Within GGA-PBEsol, BaAgBi (#194) is found to have a formation energy from the elements of -0.68 eV/atom.

Ti4Si2PbGe (#47) (superlattice with 2/2 periodicity) was studied in GGA-PBE (remark: doubtful: the cells may differ in a second way, such as a distortion that only some of them made, so their differences needn't come from the stated change), where its formation energy from the elements equals -0.26 eV/atom.

VNbCN (Pm) was studied in DFT-LDA, where its mean density of states in a window of roughly ±0.4 eV centred on E_F equals 0.605 states/eV per atom.

Within DFT-LDA, a sheet of C (two layers, parallel, C over a hollow) (remark: doubtful) is found to have a work function of 4.67 eV.